Task: estimate the harmonic transition-state theory on rev-vdW-DF2 result for the reaction Ir(EtCp)(chd)* → Ir(cyclo[C(CHCH3)CHCHCHCH])(chd)* + H* on Ir(111) precovered with 5.6 CO per nm² (1.61 nm² cell, chd: 1,3-cyclohexadiene) (remark: this method missed its lab check on clean surfaces' barriers; may be too fast, as any rise to the separated fragments isn't counted).
Answer: 200 °C forward rate constant, log10(k/s⁻¹) 5.4, 300 °C forward rate constant, log10(k/s⁻¹) 6.7 and 400 °C forward rate constant, log10(k/s⁻¹) 7.6

Task: estimate the harmonic transition-state theory on r2SCAN+rVV10//rev-vdW-DF2 result for the dissociation of adsorbed CH₃OH into adsorbed CH₂OH and H on Mo(321) with 1.2 preadsorbed ethylbenzene molecules per nm² (1.67 nm² cell, PhEt: ethylbenzene) (remark: the same calculation in rev-vdW-DF2 missed its lab check on clean surfaces' barriers).
Answer: 200 °C forward rate constant, log10(k/s⁻¹) 6.8, 300 °C forward rate constant, log10(k/s⁻¹) 7.8, 400 °C forward rate constant, log10(k/s⁻¹) 8.5 and base-10 logarithm of the per-site reverse rate constant in s⁻¹ at 300 °C and unit coverages -0.5

Q: What does harmonic transition-state theory on optB88-vdW//rev-vdW-DF2 give for the reaction Ru(Me-amd)2* + O* → Ru(CH3NC(CH3)NCH2)(Me-amd)* + OH* on Ru(10-15) (Me-amd: N,N'-dimethylacetamidinate) (remark: the same calculation in rev-vdW-DF2 missed its lab check on barriers; the barrier may be far too high, as the path may not begin at the reactant's lowest pose)?
A: The log10 of the forward rate constant in s⁻¹ at 200 °C, per site at unit coverages is -5.1, the log10 of the forward rate constant in s⁻¹ at 300 °C, per site at unit coverages is -2.0, the log10 of the forward rate constant in s⁻¹ at 400 °C, per site at unit coverages is 0.1 and the base-10 logarithm of the per-site reverse rate constant in s⁻¹ at 300 °C and unit coverages is -0.7.

Q: What does harmonic transition-state theory on RPBE//rev-vdW-DF2 give for the reaction Rh(cod)(Cp)* → Rh(cyclo[CCHCHCHCH])(cod)* + H* on Rh(211) precovered with 1.1 (Cp) per nm² (1.78 nm² cell, cod: 1,5-cyclooctadiene) (remark: an adsorbate's ring lies on the surface, and has nearly left its metal; may be too fast, as any rise to the separated fragments isn't counted; the reactant is unbound in this method, so this means little)?
A: The 200 °C forward rate constant, log10(k/s⁻¹) is 10.0, the 300 °C forward rate constant, log10(k/s⁻¹) is 10.6 and the 400 °C forward rate constant, log10(k/s⁻¹) is 11.1.